- C_Si at the ZrSi₂(010)/Si(001) interface, 1.69 x 10^14 cm^-2: DFT (r2SCAN) (remark: another sort of site lies lower; a lone dopant may differ; an idealized interface; this method failed its lab check) dopant-induced shift of the electron Schottky barrier 0.12 eV
- Ag/Si junction, Ag(111) on Si(111), with substitutional As on the Si site at the interface, 0.65 x 10^14 cm^-2: DFT (r2SCAN) (remark: an idealized interface; this method failed its lab check) dopant-induced shift of the electron Schottky barrier -0.02 eV
- Bi in place of Si at the interface of CoSi2(111) on Si(111), type A, 1.95×10¹⁴ per cm²: hybrid DFT (HSE06) (remark: an idealized interface; the same calculation in r2SCAN failed its lab check) dopant-induced shift of the electron Schottky barrier -0.13 eV
- Ga in place of Si at the interface of Ti3SiC2(0001) on 4H-SiC(0001), 3.05×10¹⁴ per cm²: DFT (r2SCAN) (remark: a lone dopant may differ; an idealized interface; this method failed its lab check on Si and Ge) dopant-induced shift of the electron Schottky barrier 0.30 eV
- Al_Ge at the NiGe(010)/Ge(001) interface, 1.55 x 10^14 cm^-2: hybrid DFT (HSE06) (remark: a coarse k-mesh; a lone dopant may differ; an idealized interface; the same calculation in r2SCAN failed its lab check) dopant-induced shift of the electron Schottky barrier 0.02 eV
- C54-TiSi₂(311)//Si(111) interface, W on Ti site, 1.3 x 10^14 cm^-2: hybrid DFT (HSE06) (remark: a nearly equal site gives another shift; an idealized interface; the same calculation in r2SCAN failed its lab check) dopant-induced shift of the electron Schottky barrier -0.04 eV
- Ir_Ni substitutional defect at the interface between NiSi(001) and Si(001), 0.56 x 10^14 cm^-2: DFT (r2SCAN) (remark: an idealized interface; this method failed its lab check) dopant-induced shift of the electron Schottky barrier 0.00 eV
- Al/Ge junction, Al(001) on Ge(001), with substitutional Sb on the Ge site at the interface, 1.55 x 10^14 cm^-2: hybrid DFT (HSE06) (remark: an idealized interface; the same calculation in r2SCAN failed its lab check) dopant-induced shift of the electron Schottky barrier -0.03 eV
- Zn in place of Ga at the interface of Pd(001) on GaN(0001), 1.42×10¹⁴ per cm²: DFT (r2SCAN) (remark: a lone dopant may differ; an idealized interface; this method failed its lab check on Si and Ge) dopant-induced shift of the electron Schottky barrier 0.09 eV
- Ti_Ni substitutional defect at the interface between NiSi(100) and Si(111), 1.3 x 10^14 cm^-2: hybrid DFT (HSE06) (remark: another sort of site lies lower; an idealized interface; the same calculation in r2SCAN failed its lab check) dopant-induced shift of the electron Schottky barrier 0.01 eV
- Si→Ga substitution at the Pt₂Si(001)/Si(001) junction interface, 1.69 x 10^14 cm^-2: hybrid DFT (HSE06) (remark: another sort of site lies lower; an idealized interface; the same calculation in r2SCAN failed its lab check) dopant-induced shift of the electron Schottky barrier 0.17 eV
- Cl interstitial at the ZrSi₂(010)/Si(001) interface, 1.69 x 10^14 cm^-2: DFT (r2SCAN) (remark: another sort of site lies lower; a lone dopant may differ; an idealized interface; this method failed its lab check) dopant-induced shift of the electron Schottky barrier 0.11 eV
- interstitial H atom at the interface between C54-TiSi₂(010) and the Si(001) substrate, 1.35 x 10^14 cm^-2: DFT (r2SCAN) (remark: an idealized interface; this method failed its lab check) dopant-induced shift of the electron Schottky barrier -0.04 eV
- substitutional Ge on the Si site at the C49-TiSi₂(021)/Si(110) interface, 1.19 x 10^14 cm^-2: hybrid DFT (HSE06) (remark: an idealized interface; the same calculation in r2SCAN failed its lab check) dopant-induced shift of the electron Schottky barrier -0.01 eV
- Y in place of Ti at the interface of TiSi(001) on Si(111), 0.49×10¹⁴ per cm²: DFT (r2SCAN) (remark: an idealized interface; this method failed its lab check) dopant-induced shift of the electron Schottky barrier 0.02 eV
- substitutional N on the Si site at the C49-TiSi₂(021)/Si(110) interface, 1.19 x 10^14 cm^-2: DFT (r2SCAN) (remark: another sort of site lies lower; a lone dopant may differ; an idealized interface; this method failed its lab check) dopant-induced shift of the electron Schottky barrier -0.15 eV